Simulation summary

Compound; Symmetry; Method; DOS within ~0.4 eV of EF [states/eV per atom]; Spin polarization near the Fermi level [%]; Largest atomic spin magnetic moment [Bohr magnetons]; ΔH_mix relative to Mn₂Fe₂HfZrSi₄ (C222) and Mn₂Co₂HfZrSi₄ (C222) [meV atom⁻¹]
Mn₂FeCoHfZrSi₄; #3; r2SCAN+rVV10; 0.512; 3.08; 2.911; -33.12